First-principles data

Formula  Symmetry  System  Theory  Formation enthalpy [eV]
NiPd2Si3  Pnma  neutral Ni vacancy, Ni-rich  DFT-r2SCAN  1.86
KTl₃Cr₂V₂F₁₂  P-4m2, tetragonal  neutral vanadium monovacancy (v_{V}), V-rich  DFT-r2SCAN  0.61
Cd2P5  F-43m  neutral Cd vacancy, Cd-rich  DFT-r2SCAN  2.34
CsNaMnAs₂O₆  P2₁/c, monoclinic  neutral O monovacancy (V_{O}), O-rich  r²SCAN+U  2.43
PtTh₂N₂  P-3m1, trigonal  neutral N monovacancy (V_{N}), N-rich  DFT-r2SCAN  1.88
Ba3In2O6  I4/mmm  neutral In vacancy, In-rich  DFT-r2SCAN  6.78
Mn₂TaN₃  Cmc2₁, orthorhombic  neutral Ta monovacancy (V_{Ta}), Ta-rich  DFT-r2SCAN  7.31
Zn₂₄Se₆S₁₇  Pm, monoclinic  neutral Zn monovacancy (V_{Zn}), Zn-rich  DFT-r2SCAN  0.49
Ba4PoS3  C2/m  neutral S vacancy, S-rich  r²SCAN+rVV10  4.83
VWMn2Fe2AlSi  P-4m2  neutral Fe vacancy, Fe-rich  DFT-r2SCAN  1.93
AuInO₂  C2/m, monoclinic  neutral In monovacancy (V_{In}), In-rich  DFT-r2SCAN  5.04
NdOsB₄  Pbam, orthorhombic  neutral Nd monovacancy (V_{Nd}), Nd-rich  DFT-r2SCAN  4.71
Ni₅Pt₄  I4/mmm, tetragonal  neutral Ni monovacancy (V_{Ni}), Ni-rich  DFT-r2SCAN  1.23
Pb₂HfS₄  Pbam, orthorhombic  neutral S monovacancy (V_{S}), S-rich  r²SCAN+rVV10  2.83
La₄Zn₂TaVO₁₂  P-1, triclinic  neutral Zn monovacancy (v_{Zn}), Zn-rich  r²SCAN+U  1.24
double perovskite La₂MgSnO₆  -  neutral O monovacancy (V_{O}), O-rich  r²SCAN+rVV10  5.20